Simulation summary

According to r2SCAN+rVV10, Pmc21 AlGaN2(100) [wurtzite (11-20)] on Fd-3m MgAl2O4(111) has a work of interfacial separation of 2.24 J/m^2, a smallest cross-interface atomic separation of 1.78 Å and an interface dipole Δ of 2.10 eV.
At the r2SCAN meta-GGA level, amorphous SiO2/largely crystalline HfO2 with a mixed oxide layer of 50% In and 50% U (remark: a learned potential made the glass) shows a Vt shift of -0.140 V, a thickness gain of 3.268 Å and an energy per cation with respect to the bulk crystalline oxide of 0.360 eV.
At the r2SCAN+rVV10 level, cubic Ca3BiN(110) deposited on cubic boron nitride (110) shows a work of interfacial separation of 0.61 J/m^2, a smallest cross-interface atomic separation of 2.58 Å and an interface dipole Δ of -1.39 eV.
At the r2SCAN with HSE06 band edges level, Ru on H-terminated diamond(111) (remark: this method failed its lab check) shows an electron barrier height of 4.67 eV and a hole barrier height of 0.62 eV.